* Co (space group P63/mmc), free-standing 0.4 nm thick (0001) film, 2 atomic layers, 300 K, current along [11-20]: RPBE on rescaled PBEsol geometries (remark: not checked against measurements) conductance per unit width in the ballistic limit (Fermi energy shifted by -0.2 eV) 6.48 G₀/nm, conductance per unit width in the ballistic limit (Fermi energy shifted by -0.1 eV) 6.89 G₀/nm, conductance per unit width in the ballistic limit (Fermi energy shifted by +0.1 eV) 6.24 G₀/nm, conductance per unit width in the ballistic limit (Fermi energy shifted by +0.2 eV) 5.98 G₀/nm
* h-BN (space group P63/mmc), Ge on B's site: DD-RSH-CAM (remark: this method missed its lab check on levels) zero-phonon line energy E_ZPL for capture of a hole by the defect with charge 0 3.70 eV, lattice relaxation energy for hole capture by the 0 charge state 1.74 eV, mean energy of the phonons coupled to hole capture by a centre of charge 0 62 meV, Huang–Rhys factor (lower bound) for hole capture in the 0 charge state 27.8, classical barrier ΔEb for non-radiative hole capture in the 0 charge state 0.56 eV, emission maximum assuming radiative hole capture by a center of charge 0 1.96 eV
* Si-Si bond oxidation by peracetic acid in water (Si cluster model Si(SiH3)2(OH)-SiH3), microsolvated by 3 additional H2O, c(etchant) = 1 mol/L, oxidation in multiple steps: ωB97M-V/C-PCM//B3LYP-D4 (remark: this method missed its lab check; the change with temperature is unreliable) log₁₀(k_TST/s⁻¹) per bond (80 °C, [etchant] = 1 M) -2.8
* pristine W(110), reaction HfCl4 → HfCl3* + Cl* at a full inhibitor layer of 1-hexyne (bound by BuCCH → C6H9* + ½ H2; 5.4 per nm²), 1.48 nm² of surface per supercell: rev-vdW-DF2//r²SCAN+rVV10 (remark: not checked against measurements; the inhibitors move aside, over an unknown barrier; the top may be a constrained point on the way into the layer) transition-state level, with the zero of energy at the separated reactants 1.86 eV, shift of the transition-state energy by the inhibitor, inhibited less uninhibited surface, each at its best site 4.48 eV
* an O vacancy near the interface of SiO2 on the polar faces of GaN, 3.0 Å into the amorphous SiO2 from interface 1, the Ga face, (0001), of GaN against SiO2, total charge 0, reaction: Si-Si + H2 → Si-H + H-Si: HISS (remark: one path at one site in one model; may include a change elsewhere in the stack; not checked against measurements) ΔE‡ (forward) 2.87 eV, energy of the transition state relative to the final state 3.08 eV, ΔE = E_final − E_initial -0.21 eV
* bare W(110) versus amorphous Si3N4 with 4.3 NH2 and 4.3 NH per nm², initial uptake of tetrakis(ethylmethylamido)hafnium after the inhibitor 3-hexyne (100 Pa; a layer with a one-molecule gap in each cell wherever it stays), under 10 Pa of precursor: transition-state theory on r²SCAN+rVV10 (no better than guessing on published processes) (remark: this method missed its lab check on sticking probabilities; first steps on ideal surfaces, not a film's selectivity; one patch of a glass that a learned potential made; the slab has a lower form; this approach missed its lab check on selectivity; uptake on W(110) is rough) log10 of the relative uptake rate on W(110) versus Si3N4 at 150 °C -6.1, log10 of the relative uptake rate on W(110) versus Si3N4 at 250 °C -5.6, log10 of the relative uptake rate on W(110) versus Si3N4 at 350 °C -5.0
* wz-AlN:Li,P with 12.5% Li and 12.5% P as percentages of all cation sites, σ = 0, single SQS configuration, Al36Li6P6N48: PBEsol (remark: the same calculation in HSE06 missed its lab check) computed band gap (counting any defect levels) 0.64 eV
* Co single atom + V_S(top) in free-standing GaS monolayer, as adsorbed, bottom-side approach: r²SCAN+rVV10 Co Bader charge 0.61 e, m_Hirshfeld(Co) 1.83 μ_B, total spin moment M_tot 1 μ_B, minimum Co–S separation 2.19 Å, minimum Co–Ga separation 2.32 Å
* beta-silicon nitride, C substitutional on Si, C1-symmetric defect with net charge -2: HSE06 at r²SCAN's lattice (remark: the defect has a further local mode, which wasn't calculated) ⟨d(C–N)⟩ over 3 N neighbors of the defect C 1.510 Å
* the gas-phase reaction [BeBr2]2 → 2 BeBr2: PBE0-D3(BJ) (remark: not checked against measurements) ΔH_diss at 298 K 110.1 kJ/mol, ΔS(298 K, 1 bar) for the reaction 145 J/(mol K)
* the aqueous reaction SiF(NH2)3 + H3PO4 → NH3 + SiF(NH2)2(OP(O)(OH)2), undissociated molecules at 1 mol/L in pure water, no explicit solvent: ωB97M-V/SMD//B3LYP-D4 (remark: checked against only a few measurements) ΔG_rxn at 25 °C -47.9 kJ/mol, reaction electronic energy -68.3 kJ/mol
* SiHF3* dissociation to SiHF2* and F* on NiSi(010) with mixed Ni/Si termination (indexed with b < a < c): harmonic transition-state theory on r²SCAN+rVV10//rev-vdW-DF2 (remark: the same calculation in rev-vdW-DF2 missed its lab check on barriers; the saddle has no imaginary mode on a rigid slab) log10 of the forward rate constant in s⁻¹ at 200 °C 10.3, log10 of the forward rate constant in s⁻¹ at 300 °C 10.6, log10 of the forward rate constant in s⁻¹ at 400 °C 10.8, lg(k_rev/s⁻¹) at 300 °C, site-normalised, unit coverages 4.8, log10 γ at 300 °C, γ = reaction probability per gas-surface collision -0.6
* Y-doped antipolar orthorhombic Pbca ZrO2 with 6.25% Y on the cation sites and 1.56% charge-compensating O vacancies on the O sites, -1% biaxial strain relative to the polar phase's (111) plane, lowest-energy orientation for this phase, one Zr30Y2O63 SQS cell: PBEsol (remark: not checked against measurements) relative energy with respect to the ferroelectric Pca2_1 film -7.2 meV per formula unit
* alpha-quartz silica (space group #154), complex of an As substitutional on Si and a F substitutional on O, energetically preferred configuration in each charge state: HSE06 (remark: the pair may not be bound; not checked against measurements) ε(+2/0) − E_VBM at ΔV/V = -1.5% (hydrostatic) 1.720 eV, ε(+2/0) − E_VBM at ΔV/V = +1.5% (hydrostatic) 1.585 eV, (+2/0) charge transition level above the VBM at -2% biaxial strain in the (001) plane 1.839 eV, (+2/0) charge transition level above the VBM at +2% biaxial strain in the (001) plane 1.463 eV, thermodynamic transition level (+2/0) relative to the valence band maximum, uniaxial stress along [100] giving -1% strain, energetically preferred orientation 1.708 eV, thermodynamic transition level (+2/0) relative to the valence band maximum, uniaxial stress along [100] giving +1% strain, energetically preferred orientation 1.615 eV
* amorphous Al2O3 with 7.2 OH/nm², full inhibitor layer of 1,2-ethanedithiol (bound by ethanedithiol + OH* → C2H5S2* + H2O), inhibitor coverage 2.7 nm⁻² (molecules), 1.11 nm² cell: r²SCAN+rVV10 (remark: one patch of a glass that a learned potential made; the full layer is unfavourable at 200 °C and 100 Pa; the slab has a lower form) slab E_HOMO (vacuum level = 0) -5.84 eV, lowest unoccupied eigenvalue of the slab, aligned to the vacuum level -2.70 eV
* the gas-phase ion-pair formation e⁻ + TaF5(NH3) → TaF5⁻ + NH3⁺ + e⁻: ωB97M-V//ωB97X-D3(BJ) (remark: not checked against measurements) thermodynamic energy threshold E_thr at 0 K 10.25 eV